DFT results

compound & case & theory & remark & result \\
\hline
regular Al-O bond near the amorphous Al₂O₃/bixbyite In₂O₃(001) interface & 2.8 Å into the amorphous Al2O3 from interface 1, total charge 0, reaction: Al-O + H2 → Al-H + H-O & r²SCAN + harmonic transition-state theory & one path at one site in one model; the bonds that change differ from those named; only H's modes are counted; no tunnelling; not checked against measurements & kf,H/kf,D at 125 °C 2.9; kf,H/kf,D at 400 °C 2.3; hydrogen/deuterium rate ratio of the back reaction at 125 °C 3.9; hydrogen/deuterium rate ratio of the back reaction at 400 °C 2.4 \\
interface of SiO₂ on Si₀.₅Ge₀.₅(001) (strained to match Si) with a nearby Si dangling bond whose three back bonds go to Ge, O and Si & 0.7 Å into the Si0.5Ge0.5 from interface 2, total charge 0, reaction: Si-H → bare Si + H in a nearby bond & r²SCAN + harmonic transition-state theory & one path at one site in one model; only H's modes are counted; no tunnelling; the same calculation in HSE06 missed its lab check & kf,H/kf,D at 125 °C 2.0; kf,H/kf,D at 400 °C 1.7; hydrogen/deuterium rate ratio of the back reaction at 125 °C 1.6; hydrogen/deuterium rate ratio of the back reaction at 400 °C 1.5 \\
a Si dangling bond (backed by three Si) near the interface of HfO2/SiO2 on Si(001) & 0.6 Å into the Si from interface 4, the lower (001) face of Si against SiO2, total charge 0, reaction: Si• + H2 → Si-H + H & r²SCAN + harmonic transition-state theory & one path at one site in one model; the released atom ends up bonded, not free; an end point may not be fully relaxed; more than one step, with one saddle converged; only H's modes are counted; no tunnelling; the same calculation in HSE06 missed its lab check & kf,H/kf,D at 125 °C 4.8; kf,H/kf,D at 400 °C 2.8 \\
near-interfacial V_O in an amorphous SiO₂/InGaZnO₄ bilayer, both layers amorphous & 5.9 Å into the amorphous SiO2 from interface 2, total charge 0, reaction: Si-Si + HF → Si-F + H-Si & r²SCAN + harmonic transition-state theory & one path at one site in one model; may include a change elsewhere in the stack; the reactants have a lower arrangement; only H's modes are counted; no tunnelling; not checked against measurements & kf,H/kf,D at 125 °C 3.7; kf,H/kf,D at 400 °C 2.4 \\
N vacancy near the interface of Si₃N₄ on polar Al₀.₂₅Ga₀.₇₅N surfaces & 1.2 Å into the amorphous Si3N4 from interface 1, the metal face, (0001), of Al0.25Ga0.75N against Si3N4, total charge +2, reaction: H in the N vacancy → the vacancy + H on a nearby anion & r²SCAN + harmonic transition-state theory & one path at one site in one model; a higher saddle may be missing; more than one step, with one saddle converged; only H's modes are counted, with one too many at the saddle; no tunnelling; not checked against measurements & kf,H/kf,D at 125 °C 0.5; kf,H/kf,D at 400 °C 0.7 \\
C dangling bond (backed by three Si) near the interface of nitrided SiO2 on 4H-SiC(11-20) & 0.7 Å into the 4H-SiC from interface 2, total charge 0, reaction: C• + H2 → C-H + H & r²SCAN + harmonic transition-state theory & one path at one site in one model; only H's modes are counted; no tunnelling; the same calculation in HSE06 missed its lab check & kf,H/kf,D at 125 °C 3.6; kf,H/kf,D at 400 °C 2.6; hydrogen/deuterium rate ratio of the back reaction at 125 °C 2.4; hydrogen/deuterium rate ratio of the back reaction at 400 °C 1.9 \\
Ge dangling bond backed by two Si and one Ge near the interface of SiO₂ on relaxed Si₀.₂₅Ge₀.₇₅(001) & 0.9 Å into the Si0.25Ge0.75 from interface 1, total charge 0, reaction: Ge• + H2 → Ge-H + H & r²SCAN + harmonic transition-state theory & one path at one site in one model; the released atom ends up bonded, not free; only H's modes are counted; no tunnelling; the same calculation in HSE06 missed its lab check & kf,H/kf,D at 125 °C 4.5; kf,H/kf,D at 400 °C 2.9 \\
N DB (backed by 2 Ga + 1 Al) near the Al₂O₃/Al₀.₂₅Ga₀.₇₅N(0001) interface & 1.1 Å into the Al0.25Ga0.75N from interface 2, the N face, (000-1), of Al0.25Ga0.75N against Al2O3, total charge 0, reaction: N-H + H′2 → N-H′ + HH′ & r²SCAN + harmonic transition-state theory & one path at one site in one model; only H's modes are counted; no tunnelling; not checked against measurements & kf,H/kf,D at 125 °C 3.6; kf,H/kf,D at 400 °C 2.4; hydrogen/deuterium rate ratio of the back reaction at 125 °C 3.6; hydrogen/deuterium rate ratio of the back reaction at 400 °C 2.4 \\